DFT results

crystal; symmetry; measured; method; result
K2Np(PO4)2; P-3; -; r2SCAN meta-GGA; magnetization M 0.00 μB/atom
ferroselite (iron diselenide); -; band gap 1.0 eV (orthorhombic); HSE06 hybrid DFT; calculated VBM–CBM gap 1.59 eV